Simulation summary

CdSSeZn [I2₁2₁2₁]
functional: PBEsol
mixing energy relative to CdZnS₂ and CdZnSe₂ in the P4̄m2 structure: 3.663 meV/atom